Simulation summary

formula, symmetry, functional, theoretical band gap Eg [eV]
AgZn₂GaO₄, #121, HSEsol, 1.50
Sc₅P₄Sb, #166, r²SCAN, 0.00